Calculated properties

Task: estimate the r²SCAN result for Cu5Si3 in Cmcm.
Answer: ρ_calc 6.56 g cm⁻³, formation energy with respect to competing phases 154 meV atom⁻¹, E_coh 4.09 eV atom⁻¹ and D(E_F) 0.27 per eV per atom

Q: What does diffusion Monte Carlo on cohesion (with LDA's fixed nodes) give for BaMg₂Sb₂ in P3̄m1?
A: The diffusion Monte Carlo cohesive energy is 2.96 eV atom⁻¹.

Task: estimate the r2SCAN+rVV10 result for WS4 in P4/mcc.
Answer: net magnetic moment μ 0.00 μB per atom

Q: What does r2SCAN+rVV10 give for LaRuF₇ in P2/c?
A: The computed band gap E_g is 0.83 eV.